| formula | symmetry | case | functional | remark | isotropic ⁹¹Zr hyperfine coupling a [MHz] |
|---|---|---|---|---|---|
| monoclinic ZrO2 | P21/c | Cu on Zr's site, charge -2, spin 1/2, about C1 symmetry, nucleus: Zr with 7 O at 1.99 to 2.29 Å, 3.75 Å from the atom with the most spin | PBEsol on HSE06 geometries | hardly checked against measurements for such a metal; the isotropic part is numerically unsure by about 3 MHz; the isotropic part lacks core polarization | -6.24 |